| Formula | Space group | Case | Theory | Remark | Interstitial He–vacancy binding energy without zero-point correction (positive = attractive) [eV] | Energy released when the vacancy captures an interstitial He atom (positive if exothermic, with r²SCAN zero-point correction) [eV] |
|---|---|---|---|---|---|---|
| purple gold (AuAl2) | Fm-3m, No. 225 | helium trapped by the aluminum vacancy, He coordinated by 7 Al and 6 Au | r²SCAN+rVV10 on rescaled r²SCAN geometries | not checked against measurements; a site further from the vacancy may bind it more | 0.03 | 0.04 |